Calculated properties

r2SCAN gives C on O's site next to interstitial H in HfZrO4 (space group Pc) (polar orthorhombic phase, Hf and Zr in alternate (001) planes, charge +1, on the O site with 2 Zr at 2.04 to 2.16 Å and 1 Hf at 2.13 Å) (remark: such values missed their lab check, which had only other elements) an initial-state ΔBE(Hf 4f) vs. defect-free crystal (single atom at r = 3.8 Å from defect center) of 0.40 eV.

PBE0-D3(BJ)//ωB97X-D3(BJ) predicts that gaseous OsOCl2 (name: dichlorooxoosmium) has a ΔE(singlet → triplet) excluding zero-point energy of 0.24 eV.

ωB97X-D3(BJ) predicts that gas-phase silyl group transfer between HfI₄ and SiH₄ producing Hf(SiH₃)I₃ and HI has a r_Hf–Si (new bond in product 1) of 2.68 Å, a Mayer bond index for the Hf-Si bond formed in the first product of 1.00, a Hirshfeld charge of Hf in the first product of 0.40 e, an interatomic distance R(H-I) of the newly created bond in the second product of 1.61 Å and a H-I Mayer BO (bond formed, product 2) of 0.99.

HSE06 predicts that a Zn dopant on a La site (Zn(La)) in A-type lanthana (net spin 0 μB at charge -1 and 1 μB at charge -2) (remark: one charge is never the lowest (negative U); one vibration describes it poorly; the host also self-traps holes; such values missed their lab check) has a full width at half maximum of the emission band at 0 K for hole capture at charge -2 of 0.45 eV.

r2SCAN+rVV10 gives the reaction Hf(NMe2)4 → C8H23HfN4* + H* (by C-H scission; Hf(NMe2)4 = tetrakis(dimethylamido)hafnium) at a full inhibitor layer of 3-hexyne (bound by hexyne → C6H9* + ½ H2; 3.2 per nm²) on clean Ru(0001) (1.57 nm² cell) a dTS(C–H), reacting atoms of 1.73 Å, a dTS(H–Ru), reacting atoms of 2.95 Å and a dTS(C–Ru), reacting atoms of 3.96 Å.

optB88-vdW//rev-vdW-DF2 predicts that PF(ads) on Si-terminated MoSi₂(112), tetragonal phase (remark: the same calculation in rev-vdW-DF2 missed its lab check) has an E_f [HF(g)/PH₃(g)/H₂(g) reference] of -1.06 eV.

harmonic transition-state theory on rev-vdW-DF2 gives the surface reaction CH₂CHCH₂O_ads → CH₂CHCHO_ads + H_ads on single-crystal Cu(111) (remark: this method missed its lab check on barriers) a log10 of the forward rate coefficient in s⁻¹ at 200 °C of 5.3, a log10 of the forward rate coefficient in s⁻¹ at 300 °C of 6.7, a log10 of the forward rate coefficient in s⁻¹ at 400 °C of 7.6 and a log10(k_rev/s⁻¹) at 300 °C, per site at unit coverages of 7.1.

PBEsol on rescaled r2SCAN geometries gives a free-standing 1.1 nm thick (100) film of molybdenum (Mo) (space group Im3̄m) (7 atomic layers, with 10.1 F atoms/nm² adsorbed in an ordered layer on the top face, 300 K, current along [011]) (remark: not checked against measurements; for the clean film: functionals differ widely on its moments) a fraction of the adsorbate-free film's ballistic conductance along the same lattice direction of 0.781.

r2SCAN predicts that an O atom (bonded to 3 In and 1 Zn; 1.96 Å from the defect) at an O vacancy (charge +2; the missing O was bonded to 3 In and 1 Zn; nearest metals In at 2.1 Å, In at 2.2 Å, Zn at 2.4 Å, In at 2.8 Å and Zn at 3.5 Å) in a-In–Ga–Zn–O with cation ratio In:Ga:Zn = 1:1:2 (remark: such values missed their lab check; a learned potential made the glass; includes a lasting rearrangement of the glass) has a C_Q(¹⁷O) of -3.71 MHz and an EFG asymmetry parameter η of 0.73.

transition-state theory on RPBE//r2SCAN+rVV10 predicts that the reaction O-H* + VOCl3 → O-VOCl2* + HCl (first ligand exchange) on alpha-cristobalite SiO₂ (101) surface, single silanol coverage 4.9 /nm² (1.63 nm² cell) (remark: r2SCAN+rVV10 missed its lab check on barriers) has a log10 r (r in s⁻¹ per free site), from the gas phase at 1 Torr and 100 °C of -12.2, a log10 r (r in s⁻¹ per free site), from the gas phase at 1 Torr and 200 °C of -9.6, a log10 r (r in s⁻¹ per free site), from the gas phase at 1 Torr and 300 °C of -7.9 and a log10 r (r in s⁻¹ per free site), from the gas phase at 1 Torr and 400 °C of -6.7.

ωB97X-D3(BJ) predicts that gaseous Au(OH)⁺ (doublet, cation of: hydroxogold) has a ZPVE of 0.292 eV.

scalar-relativistic r2SCAN gives a free pair of neutral bromine and lead atoms (lowest electronic state found) an E(HOMO) at a distance of 2.4 Å of -3.95 eV.